DFT results

Crystal  Case  Method  Remark  Segregation energy from a substitutional site in bulk NiAl (negative if bound) [eV]
substitutional Ni at the Al site of the Σ5 (310)[001] symmetric tilt grain boundary in CsCl-type NiAl  substituting on the most open Al site, one antisite atom per 0.78 nm²  DFT (r2SCAN)  not checked against measurements  0.07